Compound & Symmetry & Case & Theory & E$_{strain}$ [meV per atom] & Tension-positive uniaxial stress [GPa] \\
\hline
Hg$_{3}$SSe$_{2}$ & P3m1 & -1.6% [11$\bar{2}$0] uniaxial strain & LDA & 0.814 & -0.639 \\